Simulation summary

formula & symmetry & system & theory & result \\
\hline
hexagonal Sc$_{2}$S & #186 & Se$_{S}$ defect, 1 in 8 & GAM & density of states within about 0.4 eV of the Fermi level 0.982 states/eV per atom \\
tetragonal RhIn$_{5}$ & #140 & - & GGA-PBEsol & density of states within about 0.4 eV of the Fermi level 0.407 states/eV per atom \\
orthorhombic CaNi$_{2}$O$_{5}$ & #59 & - & r²SCAN & density of states within about 0.4 eV of the Fermi level 0.233 states/eV per atom; spin polarisation near the Fermi level 26.21 %; largest spin moment on one atom 0.834 μB \\
Mo2Ga2C & P63/mmc & Al substituting for Mo, 25% Al & GGA-PBEsol & density of states within about 0.4 eV of the Fermi level 0.383 states/eV per atom \\
tetragonal Y$_{2}$Pt$_{4}$CuGe$_{3}$ & #115 & - & GGA-PBEsol & density of states within about 0.4 eV of the Fermi level 0.553 states/eV per atom \\
Ca2Au4AgGa3 & P-4m2 & Al substituting for Ga (8-fold site), 8.33% Al & GGA-PBEsol & density of states within about 0.4 eV of the Fermi level 0.418 states/eV per atom \\
Ca4Ag2InGa & R-3m & - & HSE12s & density of states within about 0.4 eV of the Fermi level 0.542 states/eV per atom \\
hexagonal MgRh$_{6}$Si$_{4}$ & #187 & Ge$_{Si}$ defect (9-fold site), 1 in 12 & GGA-PBEsol & density of states within about 0.4 eV of the Fermi level 0.390 states/eV per atom \\
orthorhombic NiP$_{2}$ & #58 & Pt$_{Ni}$ defect, 1 in 8 & HISS & density of states within about 0.4 eV of the Fermi level 0.095 states/eV per atom \\
V2GaC & P63/mmc & Zr substituting for Ga, 1 in 8 & HISS & density of states within about 0.4 eV of the Fermi level 0.371 states/eV per atom \\
tetragonal Mg$_{3}$WPt$_{12}$ & #123 & - & N12 & density of states within about 0.4 eV of the Fermi level 0.711 states/eV per atom \\
monoclinic ScHf$_{2}$Co$_{4}$Si$_{4}$ & #12 & Ti$_{Hf}$ defect, 1 in 6 & r²SCAN & density of states within about 0.4 eV of the Fermi level 0.592 states/eV per atom \\